Task: estimate the DFT (PBEsol) result for polar orthorhombic (Pca21) Hf0.5Zr0.5O2 with Sc on 12.5% of the cation sites and compensating vacancies on 3.12% of the O sites ((001) film at +2% biaxial strain, one quasi-random Hf14Zr14Sc4O62 cell, single domain, axis 1 the long one and 3 along the polarization as counted from fluorite) (remark: not checked against measurements).
Answer: elastic constant C11 245 GPa, elastic constant C22 332 GPa, elastic constant C33 347 GPa, elastic constant C23 104 GPa, elastic constant C13 78 GPa and elastic constant C12 71 GPa